{"compound": "BiBO3 (bismuth orthoborate)", "space_group": "No. 198", "method": "the Bethe-Salpeter equation (on r2SCAN's bands)", "lowest singlet exciton binding energy from the Bethe–Salpeter equation [eV]": 1.528, "energy separation from S_1 to the first bright excitonic state [meV]": 0.000, "E(first non-dark singlet) − E(S_1) [meV]": 0.000, "total oscillator strength f_tot of the first bright exciton [per nm³]": 6.17, "lowest bright exciton oscillator strength for optimally polarised light [per nm³]": 6.2, "exciton singlet–triplet splitting [meV]": 496.8}
{"compound": "Ag2SiSe3", "space_group": "No. 36", "method": "DFT-HSE06", "calculated band gap E_g [eV]": 1.5}